Computed values

Task: estimate the DFT (PBEsol) result for a P-on-O substitution (P_O) in F5OSn2 (C2/m) (1/4 substitution).
Answer: net spin moment of the cell 1 μB and largest spin moment on one atom 0.443 μB

Q: What does DFT (PBEsol) give for a (010) slab of GaIn2Sb3 (Imm2) (20.3 Å slab)?
A: The ionization potential is 4.4 eV.

Q: What does HISS give for a (11-20) slab of Al3AsGaP3 (P3m1) (9.7 Å slab)?
A: The ionization potential is 6.3 eV.

Task: estimate the DFT (PBEsol) result for NbRu2Zn (Immm).
Answer: bulk modulus 242 GPa

Q: What does rVV10 give for a Re-on-Mn substitution (Re_Mn) in Br2Cl2Mn (P-1) (1/6 substitution)?
A: The net spin moment of the cell is 18 μB and the largest spin moment on one atom is 2.907 μB.

Task: estimate the DFT (r2SCAN) result for a neutral Ta vacancy defect (Vac_Ta) (next to 2 As and 4 P) in AsMoP3Ta3 (Amm2) (24-atom supercell).
Answer: density of states within about 0.4 eV of the Fermi level 0.398 states/eV per atom

Task: estimate the DFT (PBEsol) result for a (11-20) slab of Cd3MgS3Se (P3m1) (8.3 Å slab).
Answer: surface energy 0.4 J/m2

Q: What does SG4 give for a neutral Ta vacancy (site 2 of 3) in TaMoC2 (P-6) (36-atom cell, from the pure elements)?
A: The formation energy is 7.8 eV.

Task: estimate the hybrid DFT (HSE06) result for a Br-on-O substitution (Br_O) in rock-salt OSr (Fm-3m) (1/16 substitution).
Answer: calculated widest gap near the Fermi level 4.458 eV and calculated gap between filled and empty levels 0.000 eV
In the lab, undoped OSr (Fm-3m) shows a band gap of 5.8 eV.

Task: estimate the hybrid DFT (HSE06) result for a Sn-on-Al substitution (Sn_Al) (site 1 of 2) in Al3Pd4Ti (R-3m) (1/12 substitution).
Answer: density of states within about 0.4 eV of the Fermi level 0.362 states/eV per atom

Q: What does DFT (PBEsol) give for a neutral Yb vacancy defect (Vac_Yb) in AuNi4Yb (F-43m) (24-atom supercell) (remark: doubtful)?
A: The density of states within about 0.4 eV of the Fermi level is 2.900 states/eV per atom and the net spin moment of the cell is 1.365 μB.

Q: What does HSE12s give for the (001) surface of PoSe3 (Im-3m) (14.7 Å film)?
A: The calculated band gap is 0.0 eV.